First-principles data

NiAl (space group Pm-3m), vacancy-mediated potassium diffusion, occupying the Al lattice site, associated with a missing Al atom by optB86b-vdW on r2SCAN geometries (remark: the same calculation in r2SCAN missed its lab check) -> activation energy for diffusion with a frozen-in vacancy concentration 1.39 eV
TiB₂ (space group P6/mmm), vacancy-mediated lanthanum diffusion, occupying the Ti lattice site, associated with a missing Ti atom by optB86b-vdW on r2SCAN geometries (remark: the same calculation in r2SCAN missed its lab check; may not be converged with the cell's size) -> activation energy for diffusion with a frozen-in vacancy concentration 5.37 eV